r2SCAN gives the (0001) surface plane of iron gallium carbide (Fe3GaC) (No. 221) a surface energy σ of 2.18 J/m².

r2SCAN predicts that the (111) surface plane of Zr5Au3 intermetallic (No. 123) (remark: perhaps lowered by a distortion) has a surface energy σ of 1.66 J/m².

r2SCAN+rVV10 predicts that the (121) surface plane of Sr2Pd3Bi5 intermetallic (No. 72) has a surface energy σ of 0.62 J/m².

PBEsol gives the (110) surface plane of wurtzite-derived MgGeN2 (remark: may be polar) a surface energy σ of 1.98 J/m².

r2SCAN gives the (210) surface plane of Nb6RhPd intermetallic (No. 200) a surface energy σ of 2.58 J/m².

r2SCAN gives the (041) surface plane of MAB phase Mn2AlB2 (No. 65) a surface energy σ of 1.85 J/m².

r2SCAN gives the (0001) surface plane of calcium aluminum oxide (Ca3Al2O6) (No. 148) (remark: perhaps lowered by a distortion) a surface energy σ of 1.29 J/m².

r2SCAN gives the (010) surface plane of CaMgSi2O6 diopside a surface energy σ of 1.12 J/m².

r2SCAN gives the (10-12) surface of LuCuS2 (P3m1) a surface energy σ of 0.57 J/m².

r2SCAN predicts that the (100) surface plane of calcium arsenide (CaAs2) (No. 98) has a surface energy σ of 0.32 J/m².

r2SCAN+rVV10 gives the (10-12) surface plane of praseodymium aluminum silicide (PrAl2Si2) (No. 164) a surface energy σ of 1.05 J/m².

r2SCAN+rVV10 predicts that the (0001) surface plane of ordered WSe0.5S1.5 (No. 156) has a surface energy σ of 0.20 J/m².